- trigonal N<sub>3</sub>Sc<sub>2</sub>Y [P-3m1], at 3 GPa: PBE relative change in volume ΔV/V<sub>0</sub> -1.573 %